DFT results

With LDA, we obtain for SnInAu2 (Cm, monoclinic) a near-Fermi-level density of states (DOS, window half-width ≈ 0.4 eV) of 0.403 states/eV per atom. Calculations on 1T-tantalum disulfide with LDA+SOC yield a near-Fermi-level density of states (DOS, window half-width ≈ 0.4 eV) of 0.433 states/eV per atom and an energy difference ΔE with respect to the Fmm2 phase of 15.97 meV/atom. Calculations on NbWRu2Ni4Si10 (C2) with LDA yield a near-Fermi-level density of states (DOS, window half-width ≈ 0.4 eV) of 0.296 states/eV per atom. Calculations on Ga2In5SbN8 (P3m1, trigonal) with LDA yield a near-Fermi-level density of states (DOS, window half-width ≈ 0.4 eV) of 0.128 states/eV per atom. Calculations on Y4In2O (P21/m) (-1% biaxial strain in the (001) plane) with PBEsol yield a near-Fermi-level density of states (DOS, window half-width ≈ 0.4 eV) of 0.722 states/eV per atom, an E(ε) − E(0) of 1.515 meV/atom and a direction-averaged in-plane stress σ_ip (positive for tension) of -0.891 GPa. With optB88-vdW, we obtain for Mg4Cd2STe5 (P3m1) a near-Fermi-level density of states (DOS, window half-width ≈ 0.4 eV) of 0.180 states/eV per atom. Calculations on Fe8Zr2SiGe3 (Amm2, orthorhombic) (spin-unpolarized) with LDA yield a near-Fermi-level density of states (DOS, window half-width ≈ 0.4 eV) of 1.230 states/eV per atom. Calculations on Ag3AsO4 (silver(I) arsenate) (P-43n, cubic) with LDA yield a near-Fermi-level density of states (DOS, window half-width ≈ 0.4 eV) of 0.319 states/eV per atom. With PBEsol, we obtain for FeCu2GeSe4 (Pmn21, orthorhombic) (remark: not the ground state) a near-Fermi-level density of states (DOS, window half-width ≈ 0.4 eV) of 0.430 states/eV per atom, a spin polarization near the Fermi level of -54.35 % and a maximum local spin moment of 3.018 μ_B. With HSE06, we obtain for Cu5Cr (Cm, monoclinic) a near-Fermi-level density of states (DOS, window half-width ≈ 0.4 eV) of 0.243 states/eV per atom and a maximum local spin moment of 3.815 μ_B. With HISS, we obtain for MoAu5 (P2/m) a near-Fermi-level density of states (DOS, window half-width ≈ 0.4 eV) of 0.282 states/eV per atom and a maximum local spin moment of 2.994 μ_B. With HSE06, we obtain for Sn4SbAs2 (Ama2, orthorhombic) a near-Fermi-level density of states (DOS, window half-width ≈ 0.4 eV) of 0.340 states/eV per atom. With SOGGA11, we obtain for CuGe2SSe2 (P3m1, trigonal) a near-Fermi-level density of states (DOS, window half-width ≈ 0.4 eV) of 0.327 states/eV per atom. With MGGAC, we obtain for Al2Pd5 (C2/c, monoclinic) a near-Fermi-level density of states (DOS, window half-width ≈ 0.4 eV) of 0.364 states/eV per atom. With r2SCAN, we obtain for Zn4Cd6Sr (P-6m2, hexagonal) a near-Fermi-level density of states (DOS, window half-width ≈ 0.4 eV) of 0.278 states/eV per atom. With r2SCAN, we obtain for TaMo3Ru10Co2 (I4/mmm) (at 5 GPa) a near-Fermi-level density of states (DOS, window half-width ≈ 0.4 eV) of 0.936 states/eV per atom. Calculations on MnLaC2 (P41, tetragonal) with r2SCAN yield a near-Fermi-level density of states (DOS, window half-width ≈ 0.4 eV) of 0.264 states/eV per atom, a spin polarization near the Fermi level of -10.21 % and a maximum local spin moment of 2.912 μ_B. Calculations on NiHf8Ge3 (P422, tetragonal) (+1.5% shear deformation between [100] and [001]) with r2SCAN yield a near-Fermi-level density of states (DOS, window half-width ≈ 0.4 eV) of 0.744 states/eV per atom, an E(ε) − E(0) of 1.046 meV/atom and a stress in shear of 1.220 GPa. With MS1, we obtain for C10H6Br2AgAt4N2 (P-1) (at 1 GPa) (remark: doubtful: the average over energy may be far from the value at the Fermi level itself, and can even change the other way) a near-Fermi-level density of states (DOS, window half-width ≈ 0.4 eV) of 0.128 states/eV per atom. Calculations on C4N5S3 (P-1, triclinic) (P = 4.5 GPa) with optB88-vdW yield a near-Fermi-level density of states (DOS, window half-width ≈ 0.4 eV) of 0.149 states/eV per atom. Calculations on Al3RuHf2 (P63/mmc, hexagonal) (uniaxial strain ∥ [11-20]: +2.4%) with HSE06 yield a near-Fermi-level density of states (DOS, window half-width ≈ 0.4 eV) of 0.533 states/eV per atom, an E(ε) − E(0) of 5.401 meV/atom and a uniaxial stress (tension positive) of 4.537 GPa. With PBEsol, we obtain for NbSb6O12 (R-3, rhombohedral) a near-Fermi-level density of states (DOS, window half-width ≈ 0.4 eV) of 0.336 states/eV per atom. With LDA, we obtain for Mo2Ca3O7 (I4/mmm, tetragonal) a near-Fermi-level density of states (DOS, window half-width ≈ 0.4 eV) of 0.390 states/eV per atom. With r2SCAN, we obtain for TiHf3P4 (P-6m2, hexagonal) (P-6m2 ordering, 50% unlike pairs) a near-Fermi-level density of states (DOS, window half-width ≈ 0.4 eV) of 0.308 states/eV per atom and a ΔE relative to the P3m1 configuration of -0.114 meV/atom. With PBEsol, we obtain for PtFeSe4 (P21/c, monoclinic) (remark: doubtful) a near-Fermi-level density of states (DOS, window half-width ≈ 0.4 eV) of 0.681 states/eV per atom, a Hill-averaged shear modulus G_H of 65.00 GPa, a VRH Young's modulus of 167.8 GPa, a Poisson's ratio (Hill) of 0.291, a longitudinal sound speed in the polycrystalline material of 4.918 km s⁻¹ and a transverse acoustic velocity v_T in polycrystalline form of 2.671 km s⁻¹. Calculations on WNbS2Se2 (P-3m1, trigonal) with GFN1-xTB (tight binding) (remark: doubtful: it relaxed to a cell whose proportions differ from the given one's by over 8%) yield a near-Fermi-level density of states (DOS, window half-width ≈ 0.4 eV) of 0.637 states/eV per atom. Calculations on VSeS (Pm, monoclinic) (antiferromagnetic order between adjacent (010) planes) with rev-vdW-DF2 yield a near-Fermi-level density of states (DOS, window half-width ≈ 0.4 eV) of 0.700 states/eV per atom, a maximum local spin moment of 0.004 μ_B and an energy relative to the solution obtained from ferromagnetic initial spins of 3.44 meV per V atom. Calculations on Sn4SSe6Te (P3m1, trigonal) (uniaxial strain ∥ [11-20]: +1.5%) with LDA yield a near-Fermi-level density of states (DOS, window half-width ≈ 0.4 eV) of 0.168 states/eV per atom. Calculations on Ag4Pd4La3 (Immm, orthorhombic) (at the lattice parameters of La3Pd4Zn4) with r2SCAN+D3(BJ)-ATM+SOC yield a near-Fermi-level density of states (DOS, window half-width ≈ 0.4 eV) of 0.448 states/eV per atom. With LDA, we obtain for Bi3CuAuCo (P-3m1, trigonal) (P = 6 GPa) a near-Fermi-level density of states (DOS, window half-width ≈ 0.4 eV) of 0.609 states/eV per atom. Calculations on GaMo3C2 (P63/mmc, hexagonal) with LDA yield a near-Fermi-level density of states (DOS, window half-width ≈ 0.4 eV) of 0.670 states/eV per atom. Calculations on NbPt3 (P21/m) (-1.2% biaxial strain in the (010) plane) with PBEsol yield a near-Fermi-level density of states (DOS, window half-width ≈ 0.4 eV) of 0.510 states/eV per atom, an E(ε) − E(0) of 7.290 meV/atom and a direction-averaged in-plane stress σ_ip (positive for tension) of -6.309 GPa.